DFT results

1. platinum dialuminide [Fm3̄m], vacancy-mediated palladium diffusion, on Al's site, paired with a vacancy of Al: optB86b-vdW on r2SCAN geometries (remark: not checked against measurements) solute–vacancy binding energy (positive = attractive) 0.50 eV
2. ruthenium monoaluminide [Pm3̄m], vacancy-mediated iridium diffusion, on Al's site, paired with a vacancy of Al: r2SCAN (remark: not checked against measurements; the vacancy wasn't relaxed in its final electronic state; in the lowest pair an atom of Ru has filled the Al vacancy and left its own site empty) solute–vacancy binding energy (positive = attractive) 0.79 eV
3. niobium nitride (Nb₄N₃) [I4/mmm], vacancy-mediated yttrium diffusion, on Nb's site, paired with a vacancy of Nb: r2SCAN (remark: not checked against measurements) solute–vacancy binding energy (positive = attractive) 0.08 eV
4. intermetallic RuTi [Pm3̄m], vacancy-mediated yttrium diffusion, on Ti's site, paired with a vacancy of Ti: r2SCAN (remark: not checked against measurements) solute–vacancy binding energy (positive = attractive) 0.24 eV